DFT results

At the TM level, BaFGaSb [P4/nmm] shows a density of states within about 0.2 eV of the Fermi level of 0.188 states/eV per atom.